Computed values

compound	symmetry	method	result
Rh2ZnSn4	R-3m	r²SCAN	mean Bader charge (Rh) -0.97 e; mean Bader charge (Zn) 0.18 e; mean Bader charge (Sn) 0.44 e
C10H19Cl2N5O2	P21, monoclinic	r2SCAN+rVV10	electrons per atom (filled shells, C 2p) 2.7; band centre from the valence band top (filled shells, C 2p) -5.06 eV; electrons per atom (filled shells, H 1s) 0.6; band centre from the valence band top (filled shells, H 1s) -5.82 eV; electrons per atom (filled shells, O 2p) 4.7; band centre from the valence band top (filled shells, O 2p) -2.76 eV
Ag2PtPd6	C2/m, monoclinic	r²SCAN	elastic constant (C46) -1.1 GPa
SrAgGa	P63/mmc	r²SCAN	interband ε2 (3 eV) 3.1; interband ε2 (5 eV) 4.4
Ir3NpCs2O12	R-3m, rhombohedral	r²SCAN	resistivity times mean free path along worst axis 111 ×10⁻¹⁶ Ω m²; spin polarisation of current 9 %
CoInSn3	C2/m	r²SCAN	permittivity at 633 nm (ε1) -2.7; permittivity at 633 nm (ε2) 45
SnMn5O8	P1, triclinic	r2SCAN+U	electron density of states mass 0.68 m_e; effective density of conduction states at 300 K 1.4e+19 per cm³; distance to the next conduction band of its spin 0.30 eV; distance to the conduction bottom of the other spin 0.00 eV; hole mass 3.4 m_e; hole density of states mass 7.8 m_e
CoAgTeO6	Cc, monoclinic	r2SCAN+U	bulk over shear modulus 2.22; longitudinal sound speed 5.46 km/s; transverse sound speed 2.90 km/s; mean sound speed 3.24 km/s; Debye temperature 426 K; minimum lattice thermal conductivity 1.2 W/(m K)